D022 titanium trialuminide in #139
functional: HSEsol
electronic DOS in a window of about ±0.4 eV centered on the Fermi energy: 0.326 states/eV per atom

ordered Hf₀.₅Zr₀.₅NbN₂ in #187, point defect C_N (next to 3 Nb and 3 Zr), substitution level 1/16
functional: r2SCAN
electronic DOS in a window of about ±0.4 eV centered on the Fermi energy: 0.368 states/eV per atom

Ba2MgCu2 in P4/mbm, Mn substituting for Cu, 25% Mn
functional: LDA
electronic DOS in a window of about ±0.4 eV centered on the Fermi energy: 0.925 states/eV per atom
spin polarisation of the electronic states near the Fermi level: -23.82 %
total spin moment per cell: 3.91 Bohr magnetons
largest atomic spin magnetic moment: 3.793 Bohr magnetons

ordered Ba₀.₅Sr₀.₅Ga₃Al₀.₅In₀.₅ in #44
functional: PBEsol
remark: doubtful
electronic DOS in a window of about ±0.4 eV centered on the Fermi energy: 0.303 states/eV per atom

ordered LaSe₀.₅S₀.₅Te₂, point defect Vac_Se (q = 0) in a sheet, supercell size: 32 atoms
functional: PBEsol
electronic DOS in a window of about ±0.4 eV centered on the Fermi energy: 0.243 states/eV per atom

W2N3 in P63/mmc, Nb substituting for W, 1 in 16
functional: r2SCAN+rVV10
electronic DOS in a window of about ±0.4 eV centered on the Fermi energy: 0.354 states/eV per atom

ordered VCl₁.₅Br₁.₅ in #189, point defect Ti_V, 16.7% Ti doping
functional: rev-vdW-DF2
electronic DOS in a window of about ±0.4 eV centered on the Fermi energy: 0.603 states/eV per atom
spin polarisation of the electronic states near the Fermi level: 77.09 %
total spin moment per cell: 9.008 Bohr magnetons
largest atomic spin magnetic moment: 1.842 Bohr magnetons

Ba9SrCa2 in P4/mmm, neutral Ba-on-Ca antisite, 24-atom cell
functional: WC
electronic DOS in a window of about ±0.4 eV centered on the Fermi energy: 1.075 states/eV per atom

V₃Ag₂SbS₆ in #157
functional: HSE06
electronic DOS in a window of about ±0.4 eV centered on the Fermi energy: 0.448 states/eV per atom

Pd₃ZnIn₂ in #123
functional: SOGGA
electronic DOS in a window of about ±0.4 eV centered on the Fermi energy: 0.383 states/eV per atom

Cu3Au-type TaIr₃, point defect In_Ir, substitution level 1/24
functional: r2SCAN
electronic DOS in a window of about ±0.4 eV centered on the Fermi energy: 0.350 states/eV per atom

Pt₂Ge in #157, point defect Ni_Pt (11-fold site), substitution level 1/18
functional: r2SCAN
electronic DOS in a window of about ±0.4 eV centered on the Fermi energy: 0.225 states/eV per atom

La₂Rh₄AgSb₃ in #115
functional: HISS
remark: doubtful: the average over energy may be far from the value at the Fermi level itself, and can even change the other way
electronic DOS in a window of about ±0.4 eV centered on the Fermi energy: 0.373 states/eV per atom

Ti₆PdBi in #200, point defect Vac_Bi (q = 0), supercell size: 32 atoms
functional: r2SCAN
electronic DOS in a window of about ±0.4 eV centered on the Fermi energy: 1.151 states/eV per atom

Li₂BaCd₂Ge₂ in #166, point defect In_Ge, substitution level 1/8
functional: MS-B86bl
electronic DOS in a window of about ±0.4 eV centered on the Fermi energy: 0.292 states/eV per atom

Sc₄BiAs₂ in #11, point defect Vac_Sc (q = 0) (8-fold site), supercell size: 28 atoms
functional: r2SCAN
electronic DOS in a window of about ±0.4 eV centered on the Fermi energy: 0.619 states/eV per atom